{"compound": "pristine TiN(100)", "system": "Mo(CO)6 adsorbed on a full inhibitor layer of trimethoxy(phenyl)silane (bound by SiPh(OMe)3 → SiC8H11O2* + CH3O*; 1.1 per nm²), 1.78 nm² surface unit cell", "method": "transition-state theory on r2SCAN+rVV10", "remark": "not checked against measurements; with estimated vibrations", "Arrhenius desorption activation energy of the intact molecule at 250 °C [eV]": 1.09, "log10 of the pre-exponential for desorption of the adsorbed molecule without reaction, in s⁻¹, at 250 °C": 18.9, "log10 of the rate constant for non-dissociative desorption in s⁻¹ at 150 °C": 5.9, "log10 of the rate constant for non-dissociative desorption in s⁻¹ at 250 °C": 8.4, "log10 of the rate constant for non-dissociative desorption in s⁻¹ at 350 °C": 10.1}
{"compound": "bare (110) face of tungsten", "system": "reaction [C4H9S]* + Zr(NMe2)4 → NMe2* + [C4H9S]Zr(NMe2)3 (Zr(NMe2)4 = tetrakis(dimethylamido)zirconium) at a full inhibitor layer of butanethiol (bound by BuSH → C4H9S* + ½ H2; 6.1 per nm²), 1.48 nm² supercell, gas pressure 10 Pa", "method": "transition-state theory on optB88-vdW//r2SCAN+rVV10", "remark": "not checked against measurements; an inhibitor lifts off the surface, over an unknown barrier; from a constrained structure, not a true saddle; with estimated vibrations", "log10 k_fwd (k_fwd in s⁻¹, adsorbed reactant) at 250 °C": -66.1}
{"compound": "amorphous HfO2 with 6.7 OH/nm²", "system": "reaction [C6H6O3P]* + HfCl4 → Cl* + [C6H6O3P]HfCl3* at a full inhibitor layer of phenylphosphonic acid (bound by PhPO3H2 + OH* → PC6H5O3* + H* + H2O; 3.3 per nm²), 1.19 nm² surface unit cell", "method": "optB88-vdW//r2SCAN+rVV10", "remark": "not checked against measurements; in the adsorbed product the ligand only bridges to the surface; one patch of a glass that a learned potential made", "reaction energy to the adsorbed products, relative to the separated reactants [eV]": -1.42}
{"compound": "bare Ru(0001)", "system": "reaction [C6H5FN]* + Ru(tmm)(CO)3 → [C6H5FN]Ru(tmm)(CO)2* + CO (Ru(tmm)(CO)3 = tricarbonyl(trimethylenemethane)ruthenium) at a full inhibitor layer of FC6H4NH2 (bound by FC6H4NH2 → C6H5NF* + ½ H2; 2.5 per nm²), less one molecule per cell,, 1.57 nm² cell, gas at 10 Pa", "method": "transition-state theory on optB88-vdW//r2SCAN+rVV10", "remark": "not checked against measurements; from a constrained structure, not a true saddle; with estimated vibrations", "log10(r_net / s⁻¹) per site at 150 °C, competing reactions neglected": -9.1, "log10(r_net / s⁻¹) per site at 250 °C, competing reactions neglected": -7.6, "log10(r_net / s⁻¹) per site at 350 °C, competing reactions neglected": -6.6}
{"compound": "amorphous SiO2 with 4.1 OH per nm²", "system": "reaction [C7H5O2]* + Ru(tmm)(CO)3 → [C7H5O2]Ru(tmm)(CO)2* + CO (Ru(tmm)(CO)3 = tricarbonyl(trimethylenemethane)ruthenium) at a full inhibitor layer of benzoic acid (bound by PhCOOH + OH* → C7H5O2* + H2O; 3.4 per nm²), less one molecule per cell,, 1.45 nm² cell, gas at 10 Pa", "method": "transition-state theory on HSE06-D3(BJ)//r2SCAN+rVV10", "remark": "not checked against measurements; an unconfirmed saddle; one patch of a glass that a learned potential made; the slab has a lower form; with estimated vibrations", "log10(r_net / s⁻¹) per site at 150 °C, competing reactions neglected": -12.0, "log10(r_net / s⁻¹) per site at 250 °C, competing reactions neglected": -9.6, "log10(r_net / s⁻¹) per site at 350 °C, competing reactions neglected": -8.0}
{"compound": "bare Cu(111)", "system": "reaction C4H9S* → C4H8S + H* at a full inhibitor layer of diethyl sulfide (bound by Et2S → C4H9S* + ½ H2; 2.7 per nm²), 1.48 nm² cell", "method": "r2SCAN+rVV10", "remark": "this method missed its lab check on layers' densities and losses", "energy barrier [eV]": 1.18, "reaction energy ΔE, products in the adsorbed state [eV]": 0.52, "reaction energy with products at infinite separation [eV]": 1.43, "E_des of the gaseous product [eV]": 0.91}